| crystal | symmetry | case | functional | result |
|---|---|---|---|---|
| Al4N3P | Amm2 | neutral N interstitial, 32-atom cell | LDA | density of electronic states g(E) within roughly 0.4 eV on either side of the Fermi level 0.070 states/eV per atom |
| TiSiC2 | R3m | neutral C interstitial, 28-atom cell | HSE03 | computed maximum bandgap in the neighbourhood of the Fermi energy 0.924 eV; computed energy of the lowest unoccupied state relative to the highest occupied state 0.924 eV |
| B2 cobalt aluminide | - | Zn_Al center, 6.25% Zn doping | GGA-PBE | density of electronic states g(E) within roughly 0.4 eV on either side of the Fermi level 0.426 states/eV per atom |
| AlP | Imm2 | neutral Al vacancy, under -1% of biaxial strain in the (110) plane, 32-atom cell, Al-rich | PET-OMat-S (machine-learned potential) | E_form 5.17 eV |